Q: What does r2SCAN+rVV10 give for C20H13ClO2S [P-1]?
A: The energy offset between the first and second valence bands is 0.13 eV.

Task: estimate the r²SCAN result for Pd8SnBi2 [No. 12].
Answer: ε″ (interband, 0.5 eV) 58, ε″ (interband, 0.75 eV) 42, ε″ (interband, 1 eV) 45, ε″ (interband, 1.25 eV) 35, ε″ (interband, 1.5 eV) 27 and ε″ (interband, 2 eV) 19